| Crystal | Space group | System | Theory | Remark | Electron effective mass [m_e] |
|---|---|---|---|---|---|
| monoclinic LaY₃O₆ (lanthanum yttrium oxide) | Cm | +0.8% uniaxial deformation along [001] | GGA-PBEsol | doubtful | 1.03 |